DFT results

Within RPBE, a single Cl adatom on Ag(100) (remark: not checked against measurements) is found to have an adsorption energy from the free atom (negative if bound) of -2.786 eV.